First-principles data

Within harmonic transition-state theory on rev-vdW-DF2, the reaction Ru(C2H5)(Cp)* → Ru(C2H5)* + (Cp)* on Ru(10-15) (remark: this method missed its lab check on barriers; an adsorbate's ring lies on the surface, and has nearly left its metal) is found to have a log10 of the forward rate constant in s⁻¹ (200 °C) of 11.5, a log10 of the forward rate constant in s⁻¹ (300 °C) of 11.8 and a log10 of the forward rate constant in s⁻¹ (400 °C) of 12.0.